First-principles data

compound, space group, system, functional, remark, result
α-alumina, #167, "Te_O, net magnetization 1 μB (q = +3), 0 μB (q = +2), metastable geometry for q = +3", HSE06 hybrid DFT, one charge is never the lowest (negative U); such values missed their lab check, emission width at 0 K (electron capture at charge +3) 0.69 eV; emission width at 0 K (hole capture at charge +2) 0.62 eV
α-cristobalite SiO2(101) surface with 4.9 single silanol groups per nm², -, "band of the O-H stretch of hydrogen-bonded OH bonded to Si (the higher in wavenumber of 2 such; one mode per cell) at the reacting site after the step Hf-O-H* + AlMe3 → Hf-O-AlMe2* + CH4 (earlier: HfCl4 binds at O-H and loses Cl as HCl, then H2O replaces the grafted group's Cl with OH, releasing HCl (three times)), simulation cell of 1.6 nm²", r2SCAN+rVV10, the product may have lower forms, mean length of the stretching bonds 0.974 Å; Cartesian force constant between the bond's two atoms (along the bond) 43.5 eV/Å²; hydrogen-bond length from H to O 1.94 Å
"bare tetragonal SrTiO3(001), TiO2-ended", -, "recoil ejection of O from the surface, kick along the outward normal to the O atom, which has 2 O-Sr and 2 O-Ti bonds to the surface and is outermost, 1.21 nm² cell at 0 K, one trajectory after a recoil of 10.23 eV", r2SCAN molecular dynamics, -, greatest force pulling the O back 4.76 eV/Å; rise of the O at the greatest force 1.52 Å; angle of its flight from the normal (as the O comes clear) 37 degrees; kinetic energy of its lateral motion (as the O comes clear) 0.28 eV; kinetic energy of the slab (as the O comes clear) 1.23 eV; largest displacement in the slab (as the O comes clear) 0.50 Å
"hydroxylated monoclinic HfO2(-111), with 2.3 terminal OH and 2.3 bridging OH per nm²", -, "surface Hf atom (bonded to 6 O, and to Cl of the adsorbate; 1.5 Å below the adsorbate-free surface's top heavy atom) beside intact adsorbed GeCl4, coverage 0.76 per nm²", r2SCAN ΔSCF on r2SCAN+rVV10 geometries, "its lab check passed, but had no case like this; at best metastable, as a reacted form is lower; less sure for a transition metal in a compound", core-level Hf 4f7/2 binding-energy shift (relative to the substrate's own line) 0.30 eV; initial-state part of the Hf 4f7/2 shift (relative to the substrate's own line) 0.27 eV; final-state (screening) part of the Hf 4f7/2 shift (relative to the substrate's own line) 0.03 eV
O vacancy near the interface of SiO2 on the ±c polar faces of 4H-SiC, -, "5.2 Å into the amorphous SiO2 from interface 1, the Si face, (0001), of 4H-SiC against SiO2, total charge 0, reaction: Si-Si + a free H atom → Si• + H-Si, or a bridge of H", r2SCAN meta-GGA, one path at one site in one model; not checked against measurements, energy of the final state relative to the neutral site alone and a free H atom -2.00 eV
"Si-O bond cleavage of SiF2-O in ring SiF2O(SiH2O) (strained-SiO2 cluster model) by H2O with H3PO4 assistance, in aqueous solution", -, "3 extra explicit H2O, [etchant] = 1 M, associative pathway", ωB97M-V/SMD//B3LYP-D4, "this method missed its lab check; rough, as its top isn't a saddle", "Gibbs energy barrier at 25 °C (largest rise from the reactants or any minimum reached first) 29.7 kJ/mol; log10 of the Eyring rate per bond in s⁻¹ (25 °C, 1 mol/L of etchant) 7.6"
NbAl3 (niobium trialuminide), #139, "S_i, lowest-energy site, S coordinated by 3 Al and 2 Nb", r2SCAN meta-GGA, -, vibrational energy ħω of S in the fixed host (lowest of three modes) 38 meV; vibrational energy ħω of S in the fixed host (middle of three modes) 59 meV; vibrational energy ħω of S in the fixed host (highest of three modes) 62 meV
"bare Si(100), with buckled dimers (p(2×2))", -, "reaction Zr(NEtMe)4 → Zr(NEtMe)3* + NEtMe* (dissociative adsorption), 1.18 nm² cell", rev-vdW-DF2//r2SCAN+rVV10, r2SCAN+rVV10 missed its lab check on barriers; a higher saddle may lie on the way; crowded by its periodic images; the saddle covers only a later part of the step; the saddle covers only part of the step, reverse barrier 0.18 eV
manganese occupying aluminum sites at a Σ7 (321)/[-111] symmetrical tilt boundary in NiAl with the CsCl structure, -, with 3.26 solute atoms per square nanometre, r2SCAN + Landauer transport, this method missed its lab check on pure metals' clean boundaries; the functionals differ widely on the added resistance; what a magnetic solute adds depends strongly on the functional; may not be converged, specific resistance of one spin channel alone (spin up) 1.25 fΩ m²; specific resistance of one spin channel alone (spin down) 1.95 fΩ m²
"β-Si3N4(0001) (Cl: 6.0 nm⁻², NH: 6.0 nm⁻²)", -, "etch step (*N)SiCl3 + HCl(g) + H2O(g) → *NH + H2O(g) + SiCl4(g) (HCl breaking the last Si-N back bond, with H2O as the proton's relay; once the site has reacted with 2 HCl), in-plane cell area of 1.50 nm²", HSE06-D3(BJ)//r2SCAN+rVV10 with a CCSD(T) cluster correction, not checked against measurements; includes the strain of a crowded layer, "co-adsorption energy of both molecules before reaction (negative if bound) -0.56 eV; reaction energy (from the separated reactants to the separated products) -0.87 eV; reaction energy (from the separated reactants to the adsorbed products, before desorption) -1.72 eV; desorption energy of both gaseous products 0.85 eV"
RhAl (rhodium aluminide), #221, "vacancy-assisted sodium migration, substitutional on the Rh site, paired with V_Rh", PBEsol on r2SCAN geometries, the same calculation in r2SCAN missed its lab check; an upper bound, activation energy of diffusion at a fixed vacancy concentration 3.37 eV
rutile SnO2, P42/mnm, "Co on Sn's site, net spin 3 μB at charge 0 and 4 μB at charge -1, in a metastable form at charge 0", DD-r2SCAN, such values missed their lab check, emission width at 0 K (electron capture at charge 0) 0.56 eV
"distorted, bare (100) slab of cubic TaN", -, "C atom (bonded to 3 H and C; one of 2 alike) of intact adsorbed acetone, coverage 0.65 × 10¹⁴ cm⁻²", r2SCAN on r2SCAN+rVV10 geometries, "the thin slab distorts; the surface is metastable, as it has a lower form", "Bader charge of C (ground state) -0.07 e; Bader charge of C (with the core hole, counting its charge) -1.12 e; adsorbate's gain of Bader electrons with the core hole (which overstates the charge transfer) 0.43; range of the initial-state C 1s shifts over the like atoms (highest less lowest) 0.08 eV"
monoclinic gallium oxide, -, "Al_Ga–Li_Ga center, charge 0, spin 1, on the Ga site with 4 O at a mean 1.84 Å and the Ga site with 6 O at a mean 2.00 Å, about C1 symmetry, nucleus: O with 3 Ga at 1.85 to 1.99 Å, 3.94 Å from the atom with the most spin", r2SCAN on HSE06 geometries, in a test radical the isotropic part was over 25% off the all-electron value, isotropic ¹⁷O hyperfine coupling a -18.2 MHz; axial ¹⁷O hyperfine coupling b (A∥ = a + 2b) -13.2 MHz
zinc-blende GaAs, F-43m, "Pt on Ga's site, charge 0, spin 3/2, about Td symmetry, nucleus: As with 4 Ga at 2.45 to 2.46 Å, 10.12 Å from the atom with the most spin, mean of 12 alike", PBEsol on HSE06 geometries, the ground state is unsure, quadrupole coupling eQVzz/h of ⁷⁵As 1.21 MHz; net spin on the atom (in its Voronoi cell) 0.011 electrons
subsurface interstitial H beneath the ferromagnetic Ni(111) surface, -, "H coverage 14.7 atoms/nm² (7 per cell), most weakly bound atom at its most stable subsurface site within 2.15 Å of the surface, the rest staying adsorbed", rev-vdW-DF2, -, height of H above the clean surface's top atoms -0.88 Å; distance from H to the nearest Ni 1.74 Å; distance from H to the nearest other H of the layer 2.40 Å; Bader charge of H -0.17 e; change in the slab's magnetic moment -3.7 μB
Mg migration along the Σ5 (210)[001] symmetric tilt grain boundary in fcc Cu, -, -, r2SCAN meta-GGA, this method missed its lab check, activation energy including any defect formation (along [001]) 1.33 eV; activation energy including any defect formation (along [1-20]) 1.33 eV
aqueous reaction of HCl with TiF3-NHTi(OH)3 (a model cluster for the oxidised surface of titanium nitride) that breaks the Ti–N bond, -, "route starting with metal binding of the new group, in 1 M pre-associated etchant with 3 extra explicit solvent waters", r2SCAN-D4/SMD//B3LYP-D4, "this method missed its lab check; includes the metal's uptake of water; the metal may hold too few waters; forms with a further bridge, which can be much lower, were left out", "Gibbs energy of the reactant complex relative to the separated reactants (25 °C) -88.0 kJ/mol; Gibbs energy of the first transition state relative to the separated reactants (Ti-Cl forms, 25 °C) -59.5 kJ/mol; Gibbs energy of the intermediate relative to the separated reactants (with the bond whole and a new group other than water on the metal, 25 °C) -92.4 kJ/mol; Gibbs energy of the second transition state relative to the separated reactants (Ti-N breaks, 25 °C) -56.3 kJ/mol; Gibbs energy of the product complex relative to the separated reactants (25 °C) -148.7 kJ/mol"
transition state for the insertion reaction MoOCl3 + SiF2 → MoO(SiClF2)Cl2 in the gas phase, -, "S = 1/2 pathway, step 2/2", ωB97X-D3(BJ), -, magnitude of the imaginary frequency 103 cm-1; total Hirshfeld charge on the first reactant's atoms -0.06 e; net spin population on the first reactant's atoms 0.98
ZrB2 (zirconium diboride), #191, "AlB2-type phase, stretched in the [10-10] direction under uniaxial stress conditions", r2SCAN meta-GGA, not checked against measurements, engineering tensile strain at the peak stress 10 %
amorphous In2O3, -, "In atom (with a share of the trapped electrons; neighbours O at 2.07, 2.19 and 2.27 Å; nearest metal In at 3.05 Å; 4.07 Å from the defect) at interstitial H (charge -1; as a hydroxyl; nearest metals In at 2.6 Å, In at 2.7 Å, In at 2.8 Å, In at 2.8 Å and In at 2.9 Å)", HSE06 on r2SCAN geometries, "such values missed their lab check, which had only other elements; a learned potential made the glass; metals trap two of the electrons, and in HSE06 such forms are almost never as stable as charge +1; includes a lasting rearrangement of the glass", quadrupole coupling C_Q of ¹¹⁵In -356 MHz; field-gradient asymmetry η 0.53
HfO2 in the tetragonal P42/nmc phase with 6.25% lanthanum and 6.25% vanadium substitution on the cation sublattice, -, "zero external stress, random alloy modelled by one Hf28La2V2O64 SQS", HSE06 on r2SCAN+rVV10 geometries, "not checked against measurements; the tetragonal cell is distorted, and is tetragonal only on average", computed band gap (counting any defect levels) 3.77 eV
the reaction Cu(hfac)* + H* → Cu* + Hhfac* on Al/Cu-terminated θ-CuAl2(101), -, "Hhfac: hexafluoroacetylacetone (enol), hfac: hexafluoroacetylacetonate", r2SCAN+rVV10//rev-vdW-DF2, "the same calculation in rev-vdW-DF2 missed its lab check; the saddle is only one stage's, and another may be higher; a lower path, on which other bonds change too, may exist; the barrier may be far too high, as the path may not begin at the reactant's lowest pose; DFT didn't follow the whole path", activation barrier from the separately adsorbed reactants 2.45 eV
gaseous NbO2Br, -, name: bromodioxoniobium, binary-encounter-Bethe (BEB) theory on G0W0 levels//ωB97X-D3(BJ), not checked against measurements, total electron-impact ionization cross section at 100 eV 11.4 Å²; total electron-impact ionization cross section at 200 eV 9.29 Å²; total electron-impact ionization cross section at 500 eV 5.58 Å²; total electron-impact ionization cross section at 1000 eV 3.41 Å²